Calculated properties

1. O atom in an interstitial site at the Σ11 (113) symmetric tilt grain boundary with tilt axis [1-10] in fluorite NiSi2, most stable site, one solute atom per 0.72 nm²: r2SCAN distance from the O solute to the nearest Si atom 1.63 Å, q_Bader of the O solute -1.69 e, Voronoi volume VV of solute O 13.2 Å3
2. Mo(110), with half a layer of O in threefold hollows (2×1), reaction NH3 → NH2* + H* (dissociative adsorption), 1.12 nm² cell: r²SCAN+rVV10 zero-point vibrational energy (ZPVE) correction to the barrier height, measured from the adsorbed state -0.18 eV, ZPE correction to the transition state energy, referenced to the separated reactants -0.05 eV, ZPE shift of the initial-state adsorption energy (before reaction) 0.12 eV, zero-point vibrational contribution to the energy of reaction, with the separated reactants as the zero of energy and the product as the final state 0.09 eV
3. O1 Zn1, Vac(Zn)–Vac(O), charge +1, spin 1/2, about C1 symmetry, nucleus: O with 3 Zn at 1.99 to 2.00 Å, with the most spin: HSE06 isotropic hyperfine interaction with the oxygen-17 nucleus -54.8 MHz, anisotropic ¹⁷O hyperfine coupling constant b (A∥ = a + 2b) -124 MHz, quadrupolar coupling constant χ of oxygen-17 -13.1 MHz, EFG asymmetry (Vxx − Vyy)/Vzz 0.02, N↑ − N↓ in the atom's Voronoi cell 0.848 electrons, PAW-sphere s spin population of the atom 0.013 electrons
4. gas-phase reaction Ru(C2H5)Cp(CO)2 + cyclo[CH2SiH2CH2SiH2] → Ru(CH2SiH2CH2SiH2CH2CH3)Cp(CO)2, second reactant: a molecular model of a carbosilane ring of two Si; surface modeled: a low-k organosilicate: r²SCAN-D4//ωB97X-D3(BJ) (remark: not checked against measurements) enthalpy change from reactants to products at 298 K -83.6 kJ/mol
5. the gas-phase dissociation In(CH2tBu)Cl2 → In(CH2tBu)Cl + Cl: PBE0-D3(BJ)//ωB97X-D3(BJ) (remark: not checked against measurements) energy required to break the bond at T = 0 K 3.89 eV
6. the gas-phase dissociative electron attachment e⁻ + COS → CS + O⁻: CCSD(T)//ωB97X-D3(BJ) (remark: not checked against measurements) Eth (thermochemical, 0 K) 5.42 eV
7. amorphous ternary oxide containing gallium and zinc in a mole ratio of 1 to 5, Zn atom (neighbours O at 1.91, 1.92 and 1.97 Å; nearest metal Ga at 2.76 Å; 1.77 Å from the defect) at an O vacancy (charge +1; the missing O was bonded to 2 Ga and 1 Zn; nearest metals Ga at 1.6 Å, Zn at 1.8 Å, Ga at 2.1 Å, Zn at 3.4 Å and Zn at 3.4 Å): r2SCAN (remark: a learned potential made the glass; this form is never the stable one in HSE06) integrated s spin density within the atom's PAW sphere 0.012 electrons, spin-up minus spin-down p occupancy of the atom's PAW sphere 0.038 electrons, local d spin magnetization in the PAW sphere 0.029 electrons
8. pristine Ru(0001), reaction [C6H13S]* + HfCp(NMe2)3 → NMe2* + [C6H13S]Hf(C5H5)(NMe2)2 (HfCp(NMe2)3 = (cyclopentadienyl)tris(dimethylamido)hafnium) at a full inhibitor layer of hexanethiol (bound by HexSH → C6H13S* + ½ H2; 5.7 per nm²), less one molecule per cell,, 1.57 nm² cell, gas at 10 Pa: transition-state theory on rev-vdW-DF2//r²SCAN+rVV10 (remark: not checked against measurements; from a constrained structure, not a true saddle; the final products' energy is unknown; with estimated vibrations) log10 of net reaction events per site per second at 150 °C, disregarding competing reactions -74.6, log10 of net reaction events per site per second at 250 °C, disregarding competing reactions -61.7, log10 of net reaction events per site per second at 350 °C, disregarding competing reactions -52.9
9. wurtzite GaN [P63mc], Sc on Ga's site next to a vacancy of Ga, net spin 1 μB at charge -2 and 0 μB at charge -3: DD-r²SCAN (remark: such values missed their lab check) PL band width W(0 K) for electron capture by the -2 state 0.44 eV, PL FWHM (0 K, hole capture, initial charge -3) 0.39 eV
10. AlCl2(ads) → AlCl(ads) + Cl(ads) on the Ni(111) surface: RPBE//rev-vdW-DF2 forward activation barrier from the adsorbed reactant 0.17 eV
11. intact Ga–O bond near the amorphous Al2O3/amorphous InGaZn4O7 interface, 0.3 Å into the amorphous InGaZn4O7 from interface 1, total charge 0, reaction: Ga-O + H2 → Ga-H + H-O: r²SCAN + harmonic transition-state theory (remark: one path at one site in one model; an end point may not be fully relaxed; only H's modes are counted; no tunnelling; not checked against measurements) kH/kD for the forward reaction at 125 °C 2.3, kH/kD for the forward reaction at 400 °C 2.1
12. rocksalt-structured AlN with 12.5% of its cation sites taken by Mg and 12.5% by Ti, stress-free, one quasi-random Al36Mg6Ti6N48 cell: HSE06 on r²SCAN+rVV10 geometries (remark: the same calculation in r2SCAN+rVV10 missed its lab check) energy difference from the wurtzite phase, E − E_wurtzite 136.7 meV per formula unit
13. amorphous In-Ga-Zn oxide (In:Ga:Zn = 5:1:3), O atom (bonded to 1 Ga and 2 Zn; 1.81 Å from the defect) at interstitial H (charge -1; as a hydroxyl; nearest metals Zn at 2.4 Å, Zn at 2.4 Å, In at 2.7 Å, In at 2.7 Å and Ga at 2.7 Å): r2SCAN (remark: such values missed their lab check; a learned potential made the glass; it may ionize in a larger cell; metals trap two of the electrons, and in HSE06 such forms are almost never as stable as charge +1) ¹⁷O quadrupole coupling C_Q (eQV_zz/h) 4.74 MHz, electric-field-gradient (EFG) asymmetry η 0.80
14. pristine W(110), reaction Mo(cht)(CO)3 → Mo(cht)(CO)2* + CO* (Mo(cht)(CO)3 = tricarbonyl(cycloheptatriene)molybdenum), 1.13 nm² cell, gas at 10 Pa: transition-state theory on optB88-vdW//r²SCAN+rVV10 (remark: r2SCAN+rVV10 missed its lab check on sticking probabilities; the adsorbed molecule has a nearly broken bond; the product can fall back, so it assumes a further step that takes 1 s; with estimated vibrations) log10 of net reaction events per site per second at 150 °C, disregarding competing reactions 3.9, log10 of net reaction events per site per second at 250 °C, disregarding competing reactions 3.1, log10 of net reaction events per site per second at 350 °C, disregarding competing reactions 2.6, log10 of net reaction events per site per second at 450 °C, disregarding competing reactions 2.1
15. Mo1 Si2 [I4/mmm, tetragonal], Ni(Si), rich limits set by the pure elements or spontaneous vacancies, ignoring other compounds: RPBE on r²SCAN geometries (remark: not checked against measurements; may not be converged with the cell's size) defect formation energy of dissolved Ni, Mo-rich chemical potentials, bulk Ni reference 0.73 eV, defect formation energy of dissolved Ni, Si-rich chemical potentials, bulk Ni reference 1.42 eV
16. SiHCl(ads) → SiCl(ads) + H(ads) on the Ir(111) surface: rev-vdW-DF2 (remark: not checked against measurements) reaction energy with each species adsorbed separately -0.73 eV
17. formation of GeCl3SiCl3 from GeCl4 and SiCl2 via gas-phase insertion: ωB97X-D3(BJ) d(Ge-Cl) for the reacting bond of reactant 1 2.11 Å, MBO of the reacting Ge–Cl bond in reactant 1 1.12, Hirshfeld partial charge on the Ge atom of the first reactant 0.42 e
18. rutile TiO2 with 1 Ti replaced by Al and 1 by P in a supercell of 16 formula units, lowest arrangement found, stress-free, space group P1: PBEsol (remark: not checked against measurements; the rutile cell can't hold a distortion that may lower it) min. optical phonon freq. at Γ (48 atoms/cell, no NAC) 60 cm^-1, Gamma-point frequency of the top optical branch (48-atom cell, nonanalytic term omitted) 1027 cm^-1
19. amorphous SiO2 with 4.1 OH per nm², Si atom (in C5H13O2Si; bonded to 2 O and C, and to O of the surface) of the adsorbed product of the step O-H* + Si(nPr)(OMe)3 → O-Si(nPr)(OMe)2* + MeOH, coverage 0.69 per nm²: r²SCAN ΔSCF on r²SCAN+rVV10 geometries (remark: its lab check passed, but had no case like this; one small patch, and a learned potential made the glass; the surface is metastable, as it has a lower form; the product may have lower forms) BE(Si 2p3/2) relative to E_vac of the surface prior to adsorption (single-line experimental calibration) 108.10 eV, Si 2p3/2 binding energy shift relative to the substrate peak -0.76 eV, initial-state component of the Si 2p3/2 binding energy shift with respect to the substrate line -0.76 eV, final-state term of ΔEB(Si 2p3/2) relative to the substrate peak 0.00 eV
20. [Ta(C4H4O5)(OH)3(H2O)](aq), distorted octahedral, singlet, ligand bound by 1 alcohol O and 1 carboxyl O, protonated at carboxyl O; ligand, in any protonation state: L-malate: ωB97M-V/SMD//B3LYP-D4 with no outer waters Wiberg bond order from Ta to the ligand's alcohol O 0.83, Ta–O(carboxy) WBI 0.48, minimum Ta–OH Wiberg bond order 0.90, largest Ta–O(hydroxo) Wiberg bond index 0.97, Wiberg index of the tantalum–water bond 0.28
21. one Pt atom on free-standing pristine graphene, at 4% biaxial tension: rev-vdW-DF2 on r²SCAN+rVV10 geometries (remark: not checked against measurements) through-plane migration barrier across the sheet from the landing site 6.81 eV
22. slab of hexagonal wurtzite AlN(0001) in contact on both sides with the N-terminated surface of short-circuited WN(0001) electrodes, 8 cation planes thick, NiAs-type WN strained to fit the film, abrupt single-domain model: RPBE on r²SCAN+rVV10 geometries (remark: not checked against measurements; an electrode reconstructed; sensitive to spin) E⊥ in the film (normal to the film plane, negative if opposing P) 0.5 MV/cm
23. Sr-doped, O-deficient anatase TiO2 (1 Sr_Ti + 1 V_O in 8 f.u.), lowest arrangement found, stress-free, space group P1, the ideal anatase cell's axes a ≤ b: PBEsol on r²SCAN+rVV10 geometries (remark: this method missed its lab check; the anatase cell is probably only metastable; the anatase cell is partly reconstructed) high-frequency dielectric constant along a 5.78, high-frequency dielectric constant along b 5.20, c-axis electronic dielectric constant 5.51
24. Si44N62H26 model of a-SiN:H with 20% hydrogen content, one triplet O2 molecule, at one cell's bottleneck, in a ring of 7 Si and 7 N atoms, centred 1.92 Å from the nearest atom of the undisturbed glass, closest contact O to H 2.18 Å: r²SCAN on r²SCAN+rVV10 geometries (remark: not checked against measurements; the glass is a bond-switching model; the search can miss sites where the gas takes an electron or reacts; for the intact gas, which may also react with the glass; the gas is partly an ion, which semilocal DFT favours) overall permeation barrier along the optimal minimum-energy path (MEP) through the glass, referenced to the isolated gas species 2.48 eV, overall diffusion barrier along the optimal minimum-energy path (MEP) through the glass, referenced to the lowest-energy site 2.07 eV
25. amorphous InGaZnO4 of low density (5.24 g/cm³), Zn atom (bonded to 4 O; 3.51 Å from the defect) at interstitial H (charge -1; as H on metal; nearest metals Ga at 1.6 Å, Ga at 1.8 Å, Ga at 2.6 Å, Zn at 2.7 Å and Zn at 3.4 Å): r2SCAN (remark: such values missed their lab check; a learned potential made the glass; usually not the lowest form at this charge) C_Q (e²qQ/h) of ⁶⁷Zn -23.7 MHz, electric-field-gradient (EFG) asymmetry η 0.76
26. freestanding (210)-oriented film of rocksalt MgO (Fm-3m, 11 cation layers thick), bare: HSE06 on r²SCAN+rVV10 geometries (remark: not checked against measurements) specific surface energy (mean of both faces) 1.7 J/m^2, energy relative to the bulk rock salt (Fm-3m) phase 386.0 meV per cation, magnitude of the vacuum potential step across the slab 0.00 eV
27. hydroxylated β-Ga2O3(010), with 5.8 terminal OH and 5.8 bridging OH per nm², after replacing 5.8 OH per nm² by F, 1.37 nm² cell: HSE06//r²SCAN+rVV10 ΔE_vac vs. the unmodified surface (referenced to the potential deep in the slab) 1.47 eV
28. Si(1 1 0) surface [Fd-3m, cubic], 19.2 Å slab, relaxed in the 1×1 cell, cut between atomic planes 1.92 Å apart, for the Si atom 2.06 Å below the outermost atom: r2SCAN outward relaxation relative to the bulk-terminated position 0.05 Å, lateral displacement relative to the bulk-terminated position 0.04 Å, Bader charge 0.09 e, nearest-neighbor Si-Si distance 2.347 Å
29. gaseous InMe2(dmp), name: (3-dimethylaminopropyl)dimethylindium (DADI): binary-encounter-Bethe (BEB) theory on Hartree-Fock orbitals with an ωB97M-V threshold (remark: not checked against measurements) electron collisional ionisation rate coefficient in a Maxwellian plasma with kT_e = 2 eV 8.1e-16 m³/s, electron collisional ionisation rate coefficient in a Maxwellian plasma with kT_e = 3 eV 5.6e-15 m³/s, electron collisional ionisation rate coefficient in a Maxwellian plasma with kT_e = 5 eV 3.4e-14 m³/s, electron collisional ionisation rate coefficient in a Maxwellian plasma with kT_e = 10 eV 1.7e-13 m³/s
30. Li and Sc co-doped wurtzite ZnO (4.17% and 4.17% of cation sites, respectively), stress-free, one quasi-random Zn44Li2Sc2O48 cell: r²SCAN+rVV10 (remark: this method missed its lab check) high-frequency relative permittivity ε∞ perpendicular to c 4.20, optical dielectric constant along the c-axis 4.27
31. CH3C adsorbed on Rh(111) precovered with 6.0 CH3C per nm², 1.01 nm² cell: r²SCAN+rVV10//rev-vdW-DF2 (remark: the same calculation in rev-vdW-DF2 missed its lab check on clean surfaces; the slab's lower magnetic state isn't used) formation energy w.r.t. CH4(g) + H2(g) 1.30 eV, adsorption energy difference from the bare surface (positive if weaker) 0.39 eV
32. NH2 on the Ge(100)-(2×1):H surface, one H on every dimer atom, coverage 0.78 per nm², intact: HSE06-D3//r²SCAN+rVV10 (remark: not checked against measurements; at best metastable, as a reacted form is lower in r2SCAN+rVV10; a bond of the surface opens) adsorption energy (negative if bound) -1.34 eV